{"formula": "Zr-Nb-Zn compound Zr2Nb5Zn", "sg": "R-3m", "xc": "r²SCAN", "density [g/cm³]": 7.89, "energy above competing phases [meV/atom]": 103, "states at Fermi level [per eV per atom]": 1.22}
{"formula": "WMoAs2Te2", "sg": "P63mc", "case": "no spin", "xc": "r2SCAN+D4", "volume [Å³/atom]": 22.4}
{"formula": "GaSiS", "sg": "R-3m", "xc": "HSE", "calculated least direct gap [eV]": 1.85}
{"formula": "LiBi2InTe4", "sg": "R-3m", "xc": "r2SCAN+rVV10", "density [g/cm³]": 6.98, "energy above competing phases [meV/atom]": 48, "cohesive energy [eV/atom]": 2.86}
{"formula": "Ba3PCl3", "sg": "Pm-3m", "xc": "DD-RSH-CAM with spin-orbit coupling", "calculated band gap [eV]": 2.41}
{"formula": "sodium tin oxide Na2Sn2O5", "sg": "Cmcm", "xc": "r²SCAN", "net magnetic moment [μB/atom]": 0.00}
{"formula": "Sr-Bi compound SrBi", "sg": "P6_3/mmc", "xc": "r²SCAN", "net magnetic moment [μB/atom]": 0.00}
{"formula": "Li2CdSiO4", "sg": "I-42m", "xc": "r²SCAN", "hydrostatic piezoelectric coefficient [pC/N]": 0.0, "largest piezoelectric shear coefficient [pC/N]": 18.2, "largest coupling of a shear thickness vibration [%]": 13.5}